Simulation summary

According to r2SCAN, ordered Mo₀.₅W₀.₅ (space group P4/nmm, no. 129) (2 + 2 superlattice) has a crystal density of 14.73 g/cm^3, an avg. NN distance rNN of 2.734 Å, a lattice parameter a of 3.159 Å, a lattice parameter c of 6.319 Å, a mean nearest-neighbour (NN) distance of tungsten for a coordination number of 8 of 2.738 Å and a mean nearest-neighbour (NN) distance of molybdenum for a coordination number of 8 of 2.734 Å.